Formula, Symmetry, Case, Theory, WF [eV]
vanadium selenide (V2Se3), -, "neutral vacant Se site (site 3 of 3) in a sheet, cell size N_atoms = 30", PBEsol, 4.92
cubic Ta-Ru compound Ta3Ru, Fm-3m, "(110)-oriented surface, 4.5 Å slab", r²SCAN+SOC, 4.45
tetragonal Ta-Nb-Sn compound TaNbSn, I4mm, "(100)-oriented surface, 7.0 Å slab", r2SCAN, 3.96
SnGe2, Cmcm, "(001) surface, 10.3 Å film, hydrogen-capped", rVV10, 4.14